DFT results

IrZnCuGa (F-43m) by r2SCAN+rVV10+SOC → mean atomic volume 13.3 A^3/atom
triclinic ZnGaAlSeTe3 (P1, #1) by DFT-HSE06 → lowest optical phonon frequency at Γ (imaginary shown as negative) 64.25 cm⁻¹
orthorhombic YWO4 (yttrium tungsten oxide) (Cmmm, #65) by DFT-PBEsol → E_form -2.66 eV/atom
monoclinic Sr4O2I3Br (Cm, #8) by DFT-PBEsol → total (electronic + ionic) dielectric constant 10.7
HfNH (F-43m) by HSE06+BSE → n at 589 nm including e–h interaction 3.256
VWSe3Te (P3m1) by r2SCAN+D3(BJ)-ATM → mean atomic volume 21.9 A^3/atom
trigonal MgNi3Ag2 intermetallic (P-3m1, #164), at the lattice parameters of MgPd3Ag2 by DFT-PBEsol (remark: without LO-TO splitting) → maximum zone-center phonon frequency (no LO-TO splitting) 228 cm⁻¹
tetragonal GaAl4P5 (gallium aluminum phosphide) (I-4m2, #119), at the lattice parameters of GaAl4As5 by DFT-PBEsol (remark: without LO-TO splitting) → maximum zone-center phonon frequency (no LO-TO splitting) 423 cm⁻¹
orthorhombic Pt2Ni2CuRu3 intermetallic (Fmmm, #69) by DFT-HSE06 → DOS within ~0.2 eV of E_F 0.755 states/eV per atom
ZnCdCu4O6 (Pmm2) by DFT-r2SCAN → DOS within ~0.4 eV of E_F 0.311 states/eV per atom, Voigt–Reuss–Hill shear modulus 37.40 GPa, VRH Young's modulus 99.37 GPa, Poisson's ratio (Hill) 0.329, isotropic aggregate V_P 4.674 km/s, polycrystalline transverse sound velocity 2.362 km/s
tetragonal Li2PbGeS4 (I-42m, #121), under uniaxial strain of +1.2% in the [001] direction by DD-r2SCANH → computed lowest direct bandgap 3.452 eV
AlPS3Se (P1) by DFT (LDA) (remark: doubtful: it includes the strain energy of another functional's geometry) → E_form -0.57 eV/atom
hexagonal Ca4Nb2Se9 (calcium niobium selenide) (P63/m, #176) by DFT-PBEsol (remark: doubtful) → ⟨ε_∞⟩ 8.665, directionally averaged long-wavelength refractive index 2.944
triclinic YCuMo2O8 (yttrium copper molybdenum oxide) (P-1, #2) by DSH → computed band gap 2.33 eV
CaZrPt2Al (I-4m2) by DFT-PBEsol → E_form -0.91 eV/atom
tetragonal sodium azide (I4/mcm, #140) by vdW-DF-cx → directionally averaged hole effective mass (harmonic mean) 1.528 m_e, Voigt–Reuss–Hill shear modulus 17.89 GPa, VRH Young's modulus 45.13 GPa, elastic constant C11 68.19 GPa, elastic constant C12 43.95 GPa